DFT results

reaction Ru(Cp)* → Ru(cyclo[CCHCHCHCH])* + H* on Al-terminated RuAl(100) by rev-vdW-DF2 (remark: this method missed its lab check) → reaction barrier measured from the adsorbed reactant 2.27 eV
the reaction SiCl2F* → SiClF* + Cl* on Si-terminated IrSi(011) (axes b < a < c) by optB88-vdW//rev-vdW-DF2 (remark: the same calculation in rev-vdW-DF2 missed its lab check) → reaction barrier measured from the adsorbed reactant 0.02 eV